Calculated properties

compound; case; method; shortest Rh(adsorbate)–Rh(surface) bond length [Å]; closest C(ads)–Rh(surf) contact [Å]; largest Rh-C bond length inside the adsorbate [Å]; longest C-C bond length in the adsorbate [Å]
Rh(CH₂CHCH₂)₂* on I-precovered Rh(111), 3.8 I nm⁻²; 1.57 nm² cell; rev-vdW-DF2; 2.56; 2.11; 2.17; 1.47